DFT results

r2SCAN gives the cadmium beryllium oxide Cd₃Be₂O₅ (space group #14) an E_form of -1.91 eV atom⁻¹.
r²SCAN+U gives Ni2P2O7 (space group Fdd2) a largest local moment of 1.72 Bohr magnetons, a saturation magnetisation μ_0M_s of 0.00 T and an energy by which FM order is favored over the best competing order of -1 meV per magnetic atom.
r2SCAN predicts that the titanium manganese oxide Ti₃Mn₃O (space group #227) (remark: the magnetic order is undecided) has a largest local moment of 2.64 Bohr magnetons, a saturation magnetisation μ_0M_s of 0.00 T, a spin polarization ratio at the Fermi energy (absolute value) of 0.00 % and an energy by which FM order is favored over the best competing order of -20 meV per magnetic atom.
r2SCAN predicts that YSc4N5 (space group C2/m) has an E_form of -2.10 eV atom⁻¹.